Compound	Space group	measured	Functional	Result
CaCu5-type SrCu$_{5}$	-	-	DFT-PBEsol	DOS within ~0.2 eV of E$_{F}$ 0.493 states/eV per atom; shear modulus (VRH average) 36.38 GPa; Hill-averaged Young's modulus 96.71 GPa; c$_{11}$ 124.9 GPa; c$_{12}$ 67.29 GPa; c$_{13}$ 76.25 GPa
Li$_{4}$Br$_{3}$Cl	Pm$\bar{3}$m	-	DFT-PBE	ΔE$_{mix}$ vs. Fm$\bar{3}$m LiCl and Fm$\bar{3}$m LiBr 10.42 meV atom⁻¹
wurtzite CdS	P63mc	band gap 2.4 eV (295 K)	PBE0	theoretical E$_{g}$^dir 2.935 eV
ZrCoP	F$\bar{4}$3m	-	DFT-PBEsol	orientationally averaged refractive index in the long-wavelength limit 4.179; linear birefringence (e-ray index minus o-ray index) 0.000